Task: estimate the DFT (r2SCAN) result for the (101) surface of Co5InAl4 (P4/mmm) (11.1 Å film) (remark: doubtful).
Answer: surface energy 2.16 J/m²

Q: What does EAM (force field) give for the (100) surface of Cu7Al3 (C2/m) (19.2 Å film)?
A: The surface energy is 1.45 J/m².

Task: estimate the vdW-DF3-opt1 result for the (110) face of cadmium telluride (CdTe) (Pbca, No. 61) (film thickness 9.0 Å) (remark: doubtful: it includes the strain energy of another functional's geometry).
Answer: surface energy 0.37 J/m²

Task: estimate the HSE12s result for Ag2SiTe3(010) (Cmc2_1, No. 36) (film thickness 11.4 Å) (remark: doubtful: it includes the strain energy of another functional's geometry).
Answer: surface energy 0.19 J/m²

Task: estimate the hybrid DFT (HSE06) result for the (11-20) face of indium gold antimonide (InAu2Sb) (R-3m, No. 166) (film thickness 4.2 Å) (remark: doubtful: it includes the strain energy of another functional's geometry).
Answer: surface energy 0.50 J/m²

Q: What does hybrid DFT (HSE06) give for the (101) surface of NiCu4 (I4/mmm) (5.0 Å film) (remark: doubtful: it includes the strain energy of another functional's geometry)?
A: The surface energy is 1.67 J/m².

Task: estimate the BEEF-vdW result for the (101) surface of Co4PdAl5 (P4/mmm) (5.5 Å film) (remark: doubtful: it includes the strain energy of another functional's geometry).
Answer: surface energy 2.45 J/m²

Q: What does MEAM (force field) give for intermetallic Co2Fe(101) (I4/mcm, No. 140) (film thickness 3.4 Å)?
A: The surface energy is 1.62 J/m².

Q: What does HSE12+SOC give for intermetallic Li4SrBi2(11-20) (R-3m, No. 166) (film thickness 7.2 Å) (remark: doubtful: it includes the strain energy of another functional's geometry)?
A: The surface energy is 0.64 J/m².

Q: What does rVV10 give for LiMgCl2Br(100) (P2_1/m, No. 11) (film thickness 12.5 Å)?
A: The surface energy is 0.35 J/m².

Q: What does DFT-PBEsol give for intermetallic Ca2Pd2Bi(100) (P4/mbm, No. 127) (film thickness 7.8 Å)?
A: The surface energy is 0.90 J/m².

Task: estimate the SCAN+rVV10 result for the (11-20) face of magnesium vanadium nitride (MgVN2) (R-3m, No. 166) (film thickness 8.7 Å) (remark: doubtful: it includes the strain energy of another functional's geometry).
Answer: surface energy 2.38 J/m²